{"formula": "α-cristobalite SiO2(101) slab bearing 4.9 single silanols (≡Si-OH) per square nanometer of surface", "case": "band of the symmetric Si-C stretch of CH3 bonded to Si (mixed with the Si-O stretch of O bonded to C and Si; motion of the slab's own bonds; one mode per cell) at the reacting site after the step O-H* + SiMe3(OMe) → O-SiMe2(OMe)* + CH4, supercell cross-section 1.6 nm²", "xc": "r²SCAN+rVV10", "remark": "the product may have lower forms; less sure, as it couples to atoms that were held", "share of the assigned vibration in the band [%]": 46}